Calculated properties

Q: What does rev-vdW-DF2 give for Ge4Ga4Bi4Se3S (space group P3m1)?
A: The energy of mixing from GeGaBiSe and GeGaBiS in the P3m1 structure is -0.697 meV/atom.